gaseous SnCl2I2, name: dichlorodiiodotin; binary-encounter-Bethe (BEB) theory on Hartree-Fock orbitals with an ωB97M-V threshold (remark: this method missed its lab check); total electron ionization (EI) cross-section maximum: 18.8 Å²